{"formula": "HgCd₃O₄", "sg": "Pm3̄m", "xc": "DFT (r2SCAN)", "bulk modulus K [GPa]": 146}